Simulation summary

formula & space group & case & functional & remark & formation enthalpy [eV/atom] \\
\hline
TaNbAsP & No. 44 & - & r2SCAN+SOC & doubtful: it includes the strain energy of another functional's geometry & -0.88 \\
W2Mo2S5Te3 & Cm & - & PET-OMat-S+D3(BJ) (machine-learned potential) & - & -0.65 \\
PbSi5 & No. 12 & - & PET-OMat-S (machine-learned potential) & - & 0.20 \\
RhAl3 & No. 221 & - & MACE-MPA-0 (machine-learned potential) & - & -0.51 \\
Ga3Al3N2P4 & No. 8 & - & PET-OMat-S (machine-learned potential) & - & -0.42 \\
Pt6Si3Ge & C2/m & - & r2SCAN meta-GGA & doubtful: it includes the strain energy of another functional's geometry & -0.61 \\
CoCuGeSi & No. 26 & - & DFT (PBEsol) & - & -0.20 \\
TiGeSi2N4O2 & P1 & - & MACE-MPA-0+D3(BJ) (machine-learned potential) & - & -1.48 \\
Cd4Zn4Se3Te5 & No. 6 & - & DFT (PBEsol) & - & -0.45 \\
Ti2N2O & No. 36 & - & DFT-LDA & doubtful: it includes the strain energy of another functional's geometry & -2.12 \\
Sc4O3S3 & No. 155 & - & SevenNet-l3i5 (machine-learned potential) & - & -2.52 \\
KLi4TaO5 & No. 2 & - & vdW-DF2 & doubtful: it includes the strain energy of another functional's geometry & -2.64 \\
CsCaBr3 & No. 194 & - & DFT (PBEsol) & - & -2.11 \\
CsKH2F4 & No. 97 & - & SevenNet-0 (machine-learned potential) & - & -2.26 \\
ordered Zr0.5Ti0.5Se2 & No. 65 & - & MACE-MPA-0 (machine-learned potential) & - & -1.07 \\
Nb5SbO6 & No. 139 & - & MACE-MPA-0 (machine-learned potential) & - & -1.80 \\
Ca2N & No. 166 & - & r2SCAN meta-GGA & doubtful: it includes the strain energy of another functional's geometry & -0.90 \\
ScInGa2O6 & No. 8 & - & MACE-MPA-0+D3(BJ) (machine-learned potential) & - & -2.34 \\
WP & I41md & - & DFT (PBE) & - & -0.37 \\
K2PdF4 & I4/mmm & - & DFT (PBEsol) & - & -2.09 \\
ordered Sn0.5Si0.5O2 & No. 5 & - & PBEsol+D3 & doubtful: it relaxed to a cell whose proportions differ from the given one's by over 8% & -1.96 \\
Mo4S3Te4Se & No. 6 & - & DFT-LDA & - & -0.59 \\
Pt3Ni5Ge2Si2 & No. 156 & - & DFT (PBEsol) & - & -0.44 \\
KLiAg6Se4 & No. 8 & - & DFT (PBE) & doubtful: it includes the strain energy of another functional's geometry & -0.34 \\
Ag2PdO2 & Immm & - & DFT (PBE) & - & -0.18 \\
CsGaSe3 & No. 14 & - & DFT (PBEsol) & - & -0.77 \\
TiCo6Si3Ge3 & P3m1 & - & DFT (PBE) & - & -0.32 \\
CuInSTe & No. 24 & - & DFT (PBE) & - & -0.34 \\
WRh3 & No. 194 & - & DFT (PBE) & - & -0.28 \\
Ba2CuO3 & Immm & - & PBE+D3(BJ) & doubtful: it includes the strain energy of another functional's geometry & -2.01 \\
HfRe2S3Se3 & - & sheet & MACE-MPA-0 (machine-learned potential) & - & -0.59 \\
Ga4Al2P3N3 & No. 21 & - & DFT (PBEsol) & - & -0.50 \\